Simulation summary

Compound; Symmetry; Theory; net magnetic moment μ [Bohr magnetons per atom]
orthorhombic Ti₆Ru₆AsP₅; Imm2; DFT (r2SCAN); 0.00
rhombohedral Nb₂CSb; R3m; rev-vdW-DF2; 0.00
rhombohedral ZnIn₂Se₃; R3m; DFT (r2SCAN); 0.00
rhombohedral NbV₃O₆; R3; r2SCAN+U; 0.20